Calculated properties

Calculations on CsSbP2O8 (P-3) (+1.6% uniaxial strain along [0001]) with GGA-PBEsol yield a lowest zone-center optical phonon frequency (negative if imaginary) of 49.32 cm^-1, a mean high-frequency relative permittivity of 2.801, a polarization-averaged long-wavelength refractive index of 1.674 and a Δn (ne − no) of 0.002. With PET-OMat-S (machine-learned potential), we obtain for PbZnSeTe (R3m, #160) (remark: doubtful: this method may have relaxed the cell to another structure than the given one) a lowest zone-center optical phonon frequency (negative if imaginary) of 24.29 cm^-1. Calculations on YScInN3 (C2/m) with r2SCAN meta-GGA yield a CBM effective mass of 0.44 mₑ. Calculations on an ultrathin sheet of ordered In₀.₅Ga₀.₅S (at the lattice parameters of InGaSe₂) with r2SCAN meta-GGA (remark: doubtful) yield an orientationally averaged effective hole mass (harmonic average) of 1.935 mₑ. Calculations on an ultrathin sheet of BiCl₃ (bismuth chloride) (-1.6% in-plane uniaxial strain perpendicular to the shortest lattice vector) with PET-MAD-S 1.6+D3(BJ) (machine-learned potential) yield a strain-induced change in total energy of 0.388 meV/atom and a uniaxial stress as force per unit width (positive for tension) of -0.141 N/m. With GGA-PBEsol, we obtain for Co₂NiAgAl₄ (Pmmm, #47) (-1.5% uniaxial deformation along [100]) a mean atomic volume of 12.5 Å³/atom. Calculations on SnGeSeTe (Pm, #6) ([100], [010] shear strain component = +5.4%) with GLLB-SC yield an orientationally averaged effective hole mass (harmonic average) of 0.496 mₑ. Calculations on orthorhombic thallium chloride with PET-OMAD-S (machine-learned potential) yield an elastic-constant Debye temperature TD of 97.85 K. Experiment gives TlCl (cubic, Pm-3m) a Debye temperature of 126 K (single crystal).